Simulation summary

Compound & Symmetry & Functional & Raman shift Δν̃ of the most intense peak [1/cm] & Strongest Raman peak area as % of total spectral area & Raman efficiency of the strongest peak [×10⁻⁹ per cm per sr] & Combined scattering efficiency of all Raman-active modes [×10⁻⁹ per cm per sr] & Average ion-clamped dielectric constant \\
\hline
Cu1 Se2 Y1 & P3m1, no. 156 & r2SCAN meta-GGA & 185 & 27 & 1600 & 6200 & 8.57 \\
BaCaCdSb2 & Cmc21 & r2SCAN+rVV10 and r2SCAN & 53 & 21 & 2200 & 11000 & 10.56 \\
Al5 Au1 Te8 & P-42m, no. 111 & r2SCAN+rVV10 and r2SCAN & 108 & 42 & 5500 & 13000 & 8.04 \\
Ba1 N10 Si7 & Pc, no. 7 & r2SCAN meta-GGA & 210 & 7 & 11 & 150 & 4.08 \\
ordered CaHf$_{0.5}$Zr$_{0.5}$N$_{2}$ & P2/m, no. 10 & r2SCAN meta-GGA & 624 & 76 & 990 & 1300 & 8.35 \\
K3 O10 S2 V1 & P2$_{1}$, no. 4 & r2SCAN meta-GGA & 977 & 10 & 28 & 290 & 2.34 \\
Mg6 Ni1 O8 & Fm-3m, no. 225 & r2SCAN+U and r2SCAN & 580 & 50 & 460 & 910 & 3.66 \\
O4 Pb1 Zr1 & I4$_{1}$md, no. 109 & r2SCAN meta-GGA & 376 & 25 & 500 & 2000 & 5.47 \\
Ca3 In2 O6 & Pmc2$_{1}$, no. 26 & r2SCAN meta-GGA & 520 & 22 & 55 & 250 & 3.90 \\
RhPS & Pca21 & r2SCAN meta-GGA & 434 & 35 & 3800 & 11000 & 15.19 \\
In1 O3 Ta1 & C2/m, no. 12 & r2SCAN meta-GGA & 746 & 20 & 570 & 2800 & 5.39 \\
ordered Mg$_{0.4}$Cd$_{0.6}$Se & I-4m2, no. 119 & r2SCAN+rVV10 and r2SCAN & 60 & 70 & 410 & 580 & 5.41 \\